Calculated properties

We ran r2SCAN meta-GGA on ScAl5N6 [P31m] and found that its electron effective mass is 1.05 mₑ.

When CdHgZn2Se4 [P-42m] is calculated with vdW-DF-cx, the electron effective mass is 0.04 mₑ.

When Ba4SSe3 [P4/mmm] is calculated with SCAN (remark: doubtful), the electron effective mass is 0.43 mₑ.

We ran r2SCAN meta-GGA on BaAl2S2Se2 [Cccm] (remark: doubtful) and found that its electron effective mass is 0.67 mₑ.

We ran HSE06+D3(BJ) on Al4Te3S [Cm] (remark: doubtful) and found that its electron effective mass is 0.38 mₑ.

We ran DFT-LDA on CsAgOsO4 [I-4] and found that its electron effective mass is 0.80 mₑ.

We ran r2SCAN meta-GGA on Fr2ZnTe2 [Ibam] and found that its electron effective mass is 0.21 mₑ.

When K2PdF3Br [Amm2] is calculated with AM05 (remark: doubtful), the electron effective mass is 1.30 mₑ.

We ran optB88-vdW on MgY2O4 [Cmce] and found that its electron effective mass is 1.11 mₑ.

We ran WC on Na2AlF5 [P4/mmm] and found that its electron effective mass is 0.60 mₑ.

We ran r2SCAN meta-GGA on In4AlPAs4 [R3m] and found that its electron effective mass is 0.05 mₑ.

When CaMgS2 [P4/mmm] is calculated with WC, the electron effective mass is 0.34 mₑ.

When In4Se3S [Cm] is calculated with r²SCAN+D3(BJ), the electron effective mass is 0.13 mₑ.

When Sr6SnGeO2 [Fm-3m] is calculated with HSE06 hybrid DFT (remark: doubtful: the gap is so narrow that the bands may be inverted), the electron effective mass is 0.04 mₑ.

When MgCd2HgSe4 [I-42m] is calculated with GLLB-SC, the electron effective mass is 0.12 mₑ.

We ran r2SCAN meta-GGA on Ag3AlGa2Se6 [C2] and found that its electron effective mass is 0.11 mₑ.

When Ga2AlPAs2 [Cm] is calculated with DFT-LDA (remark: doubtful), the electron effective mass is 0.09 mₑ.

When BiScS3 [P2_1/m] is calculated with r²SCAN-L, the electron effective mass is 1.12 mₑ.

We ran rev-vdW-DF2 on Hf2SiS6 [P-31m] (remark: doubtful: the gap is so narrow that the bands may be inverted) and found that its electron effective mass is 0.39 mₑ.

When MgCd2Zn3O6 [P3m1] is calculated with r2SCAN meta-GGA, the electron effective mass is 0.18 mₑ.

When CuAg2VTe4 [P-42m] is calculated with DFT (PBEsol) (remark: doubtful), the electron effective mass is 1.56 mₑ.

We ran DFT (PBEsol) on BaSrMgAs2 [Cm] (remark: doubtful) and found that its electron effective mass is 0.36 mₑ.

When Rb2SrCd2O4 [C2/m] is calculated with HSE06 hybrid DFT, the electron effective mass is 0.43 mₑ.

We ran TASK on AlIn3S4Se2 [Cm] and found that its electron effective mass is 0.41 mₑ.

When KInC2O6 [R-3] is calculated with vdW-DF2 (remark: doubtful), the electron effective mass is 0.90 mₑ.

When Co4Sb3AsS4 [P1] is calculated with optB88-vdW+U, the electron effective mass is 1.91 mₑ.

When Ag2CdI4 [P-42m] is calculated with optB88-vdW, the electron effective mass is 0.24 mₑ.

When RbKMgGeO4 [I-4] is calculated with BLYP, the electron effective mass is 0.41 mₑ.

We ran DFT (PBEsol) on BaCa2S3 [Immm] (remark: doubtful) and found that its electron effective mass is 0.41 mₑ.

We ran r2SCAN meta-GGA on Ca2SnSe4 [Pbam] and found that its electron effective mass is 0.30 mₑ.

We ran r²SCAN+D3(BJ) on ZrHf2S2Se4 [P3m1] and found that its electron effective mass is 0.63 mₑ.

We ran DFT (PBEsol) on InAl2P2N [I-4m2] and found that its electron effective mass is 0.08 mₑ.